Computed values

- low-density amorphous InGaZnO4 (5.24 g/cm³), Ga atom (bonded to 4 O at 1.81 to 1.87 Å), melt-quench model no. 8, without defects: HSE06 on r²SCAN geometries (remark: such values missed their lab check; a learned potential made the glass) C_Q (e²qQ/h) of ⁷¹Ga 17.1 MHz